Computed values

According to r2SCAN+rVV10, Cs2GeSbS4I (space group P2_1) has a theoretical density of 3.93 g/cm3, a signed distance to the hull of all other phases (positive above) of 12 meV atom⁻¹ and an E_coh of 3.42 eV per atom.

According to DFT-r2SCAN, In3GeO6 (space group Cmc21) has a G of 46 GPa and a Young's modulus E of 124 GPa.

At the DFT-r2SCAN level, a Fe5RuBe4Si6(101) slab (space group I4/mmm) (spin-paired calculation) shows a surface energy of 2.18 J/m^2.

According to DFT-r2SCAN, ordered LuInTe1.5Se0.5 (space group R3m) has a theoretical density of 6.82 g/cm3, a signed distance to the hull of all other phases (positive above) of 55 meV atom⁻¹ and an E_coh of 3.99 eV per atom.

According to r2SCAN, without spin-orbit coupling, over all directions, Na2GeS3 (space group Cmc21) has an electron band mass of 1.35 m_0.

According to DFT-r2SCAN, Rb6BaHfNb6O21 (space group R3) has a G of 39 GPa and a Young's modulus E of 105 GPa.

According to DFT-r2SCAN, Y3AlB (space group Pm-3m) has a G of 38 GPa and a Young's modulus E of 94 GPa.

At the DFT-r2SCAN level, a Sr(N3)F(11-21) slab (space group P-6m2) shows a surface energy of 0.39 J/m^2.

According to Boltzmann equation in PET-MAD, on a structure that the potential relaxed and DFT didn't, Ge2Si4As (space group P-3m1) (temperature: 300) has a κ_C/(κ_P + κ_C) at 300 K (phonon BTE, ML potential) of 0.40 %, a four-phonon scattering fraction for heat-carrying phonons at 300 K (BTE, MLIP) of 6.1 %, a MLIP-BTE mean free path Λ_50 at 50% thermal conductivity accumulation at 300 K of 96.2 nm, a MLIP lattice thermal conductivity in the a direction at 300 K from the phonon BTE of 43.04 W/(m K), a BTE-calculated LTC along the b axis at 300 K using a machine-learning force field (MLFF) of 43.04 W/(m K) and a lattice thermal conductivity along [001] at 300 K obtained by solving the BTE with MLIP force constants of 2.71 W/(m K).

At the r2SCAN+rVV10 level, Ba2AlSbTe5 (space group Pnma) (remark: without LO-TO splitting) shows a highest optical phonon frequency at Γ of 333 cm^-1.

At the DFT-r2SCAN level, a Nb6PtAl(211) slab (space group Pm-3) shows a work function of 3.99 eV.

According to DFT-r2SCAN, a half-Heusler MgAuSn(100) slab (space group F-43m) has a surface energy of 0.99 J/m^2.